Task: estimate the r²SCAN result for Ca2LaAl (space group P4mm).
Answer: real part of the dielectric function at 633 nm -9.5 and imaginary permittivity ε″ at 633 nm 12

Task: estimate the r²SCAN result for Au5BiGa (space group P4/mmm, no. 123).
Answer: real part of the dielectric function at 633 nm -17 and imaginary permittivity ε″ at 633 nm 18

Task: estimate the r²SCAN result for Ag5In4 (space group P-1, no. 2).
Answer: real part of the dielectric function at 633 nm -22 and imaginary permittivity ε″ at 633 nm 14

Q: What does r²SCAN give for Al4CoMg (space group Pmma, no. 51)?
A: The real part of the dielectric function at 633 nm is 5.0 and the imaginary permittivity ε″ at 633 nm is 35.

Task: estimate the r²SCAN result for ordered Ba0.8Ca0.2Zn (space group P4/mmm, no. 123).
Answer: real part of the dielectric function at 633 nm -4.7 and imaginary permittivity ε″ at 633 nm 11

Q: What does r²SCAN give for Al5CuRh6 (space group Cmmm, no. 65)?
A: The real part of the dielectric function at 633 nm is 0.85 and the imaginary permittivity ε″ at 633 nm is 19.

Task: estimate the r²SCAN result for AlCu2Y2 (space group Immm, no. 71).
Answer: real part of the dielectric function at 633 nm -12 and imaginary permittivity ε″ at 633 nm 13

Task: estimate the r²SCAN result for La2Pd3Sn4Zn (space group P-4m2, no. 115).
Answer: real part of the dielectric function at 633 nm -2.2 and imaginary permittivity ε″ at 633 nm 17

Task: estimate the r²SCAN result for La2PtRhZn4 (space group Amm2, no. 38).
Answer: real part of the dielectric function at 633 nm 3.1 and imaginary permittivity ε″ at 633 nm 17

Q: What does r²SCAN give for TaVMoFe (space group F-43m)?
A: The real part of the dielectric function at 633 nm is -0.61 and the imaginary permittivity ε″ at 633 nm is 30.

Q: What does r²SCAN+rVV10 give for GeP (space group P-3m1)?
A: The real part of the dielectric function at 633 nm is 12 and the imaginary permittivity ε″ at 633 nm is 28.

Task: estimate the r²SCAN result for Rh6Zn5Zr (space group Cmmm, no. 65).
Answer: real part of the dielectric function at 633 nm 1.2 and imaginary permittivity ε″ at 633 nm 18

Q: What does r²SCAN give for BaMgInAl2 (space group Imm2)?
A: The real part of the dielectric function at 633 nm is 1.7 and the imaginary permittivity ε″ at 633 nm is 27.

Task: estimate the r²SCAN result for CuFeZr2 (space group P4/mmm, no. 123).
Answer: real part of the dielectric function at 633 nm 0.65 and imaginary permittivity ε″ at 633 nm 15

Q: What does r²SCAN give for Ge4La3Pd2 (space group C2/m, no. 12)?
A: The real part of the dielectric function at 633 nm is 4.0 and the imaginary permittivity ε″ at 633 nm is 14.

Q: What does r²SCAN give for TiNbRhAu (space group P4mm)?
A: The real part of the dielectric function at 633 nm is -5.6 and the imaginary permittivity ε″ at 633 nm is 23.